Calculated properties

crystal  symmetry  theory  remark  structural energy difference relative to the Cm form [meV per atom]
CuZr  R-3m  MACE-MPA-0 (machine-learned potential)  -  282.3
β-silicon carbide  -  GGA-PBEsol  -  -850.5
zinc-blende Si0.5Ge0.5  F-43m  GGA-PBEsol  -  -1.22
SnSi2  P6/mmm  GFN1-xTB (tight binding)  doubtful: it relaxed to a cell whose proportions differ from the given one's by over 8%  143.1
CuAu-I ordered In0.5Ga0.5As  -  PET-MAD-S 1.6 (machine-learned potential)  -  -5.53
PZT 50/50  R3m  MACE-MPA-0+D3(BJ) (machine-learned potential)  -  -0.20
ordered Mg0.5Zn0.5O  P3m1  LDA  -  1.57
ordered Si0.5Sn0.5  F-43m  GFN1-xTB (tight binding)  -  191.0